Simulation summary

| formula | space group | system | theory | remark | result |
|---|---|---|---|---|---|
| amorphous Ru48W12C40 | - | melt-quenched | r²SCAN on PBEsol geometries | some light atoms bonded to each other; a learned potential made the glass | approx. PDOS_Ru(EF)/ΣPDOS(EF) 80 %; approx. PDOS_W(EF)/ΣPDOS(EF) 14 %; approx. PDOS_C(EF)/ΣPDOS(EF) 6 % |
| Rh | Fm-3m | randomly distributed substitutional Cl on Rh sites, concentration of 2.9 per 100 host sites | r²SCAN on PBEsol geometries | - | rough proportion of the projected density of states (PDOS) at the Fermi energy due to rhodium 99 %; rough proportion of the projected density of states (PDOS) at the Fermi energy due to chlorine 1 % |
| W | Im-3m | randomly distributed substitutional Hf on W sites, concentration of 12.0 per 100 host sites | r²SCAN on PBEsol geometries | - | rough proportion of the projected density of states (PDOS) at the Fermi energy due to tungsten 87 %; rough proportion of the projected density of states (PDOS) at the Fermi energy due to hafnium 13 % |
| Al3Sc | Pm-3m | randomly placed Ir atoms on Al sites, 12.0 per 100 lattice sites, or 16% of the Al sites | r²SCAN on PBEsol geometries | - | rough proportion of the projected density of states (PDOS) at the Fermi energy due to scandium 47 %; rough proportion of the projected density of states (PDOS) at the Fermi energy due to aluminum 19 %; rough proportion of the projected density of states (PDOS) at the Fermi energy due to iridium 34 % |
| CoSi2 | Fm-3m | randomly distributed substitutional F on Co sites, 9% of Co sites, equivalent to 2.9 per 100 total lattice sites | r²SCAN on PBEsol geometries | many defects may have changed form on relaxing; not fully relaxed | rough proportion of the projected density of states (PDOS) at the Fermi energy due to cobalt 74 %; rough proportion of the projected density of states (PDOS) at the Fermi energy due to silicon 25 %; rough proportion of the projected density of states (PDOS) at the Fermi energy due to fluorine 1 % |
| CuAl2 | I4/mcm | randomly distributed substitutional Cl on Al sites, 4% of Al sites, equivalent to 2.9 per 100 total lattice sites | r²SCAN on PBEsol geometries | many defects may have changed form on relaxing | rough proportion of the projected density of states (PDOS) at the Fermi energy due to copper 54 %; rough proportion of the projected density of states (PDOS) at the Fermi energy due to aluminum 43 %; rough proportion of the projected density of states (PDOS) at the Fermi energy due to chlorine 2 % |
| NiSi2 | Fm-3m | randomly distributed substitutional Al on Si sites, 9% of Si sites, equivalent to 5.8 per 100 total lattice sites | r²SCAN on PBEsol geometries | - | rough proportion of the projected density of states (PDOS) at the Fermi energy due to nickel 67 %; rough proportion of the projected density of states (PDOS) at the Fermi energy due to silicon 32 %; rough proportion of the projected density of states (PDOS) at the Fermi energy due to aluminum 1 % |
| NiAl | Pm-3m | randomly distributed substitutional W on Al sites, 6% of Al sites, equivalent to 2.8 per 100 total lattice sites | r²SCAN on PBEsol geometries | - | rough proportion of the projected density of states (PDOS) at the Fermi energy due to nickel 84 %; rough proportion of the projected density of states (PDOS) at the Fermi energy due to aluminum 7 %; rough proportion of the projected density of states (PDOS) at the Fermi energy due to tungsten 10 % |
| Ru48Al12O40 (amorphous) | - | melt-quench model | r²SCAN on PBEsol geometries | its elements have begun to separate, so it may depend on the cell's size; a learned potential made the glass | approx. PDOS_Ru(EF)/ΣPDOS(EF) 93 %; approx. PDOS_Al(EF)/ΣPDOS(EF) 0.0 %; approx. PDOS_O(EF)/ΣPDOS(EF) 8 % |
| ZrN | Fm-3m | randomly distributed substitutional F on N sites, 6% of N sites, equivalent to 2.9 per 100 total lattice sites | r²SCAN on PBEsol geometries | - | rough proportion of the projected density of states (PDOS) at the Fermi energy due to zirconium 84 %; rough proportion of the projected density of states (PDOS) at the Fermi energy due to nitrogen 16 %; rough proportion of the projected density of states (PDOS) at the Fermi energy due to fluorine 1 % |
| Ta | Im-3m | randomly distributed substitutional Rh on Ta sites, concentration of 3.0 per 100 host sites | r²SCAN on PBEsol geometries | - | rough proportion of the projected density of states (PDOS) at the Fermi energy due to tantalum 99 %; rough proportion of the projected density of states (PDOS) at the Fermi energy due to rhodium 1 % |